{"compound": "GaAl7N8", "space_group": "Cm", "system": "Nb on Al's site, an ordered alloy, on the 4b site with 4 N neighbours at a mean 1.89 Å", "method": "r2SCAN", "remark": "the spin is unsure", "local magnetic moment on the Nb atom in charge state -1, within its PAW sphere [Bohr magnetons]": 1.59}